Q: What does r²SCAN give for Cu7Si3 (Im-3m, cubic)?
A: The volume per atom is 13.3 Å³ per atom.

Q: What does a model fitted to full electron-phonon transport (PBEsol, on bands fitted to HSE06's, with spin-orbit coupling) give for AuCl (P42/ncm) (carriers: holes)?
A: The peak directionally averaged thermoelectric power factor for holes, predicted by a model fit to full matrix elements is 30 μW/(cm K²).

Task: estimate the r²SCAN result for LiBF4 (Pnma, orthorhombic).
Answer: total magnetic moment per atom 0.00 Bohr magnetons per atom

Task: estimate the r²SCAN+rVV10, averaged at 300 K result for YScAu2Sn2 (P-4m2).
Answer: average effective mass of holes 0.45 mₑ